Simulation summary

Ti6PtGe2 in P-62m, (10-10) surface, 12.4 Å film by r2SCAN+SOC (remark: doubtful: it includes the strain energy of another functional's geometry) -> γ_surf 2.22 J/m²
CuVO3 in Cm, monoclinic, (010) surface plane, 6.3 Å thick layer by vdW-DF2 (remark: doubtful: it includes the strain energy of another functional's geometry) -> γ_surf 0.78 J/m²